Simulation summary

formula  system  method  minimum Au–Se interatomic distance in charge state +3 [Å]  minimum Au–Se interatomic distance in charge state +2 [Å]  minimum Au–As interatomic distance in charge state +1 [Å]  minimum Au–As interatomic distance in charge state -1 [Å]
monoclinic As2Se3  Au interstitial  DD-RSH-CAM  2.52  2.55  2.45  2.45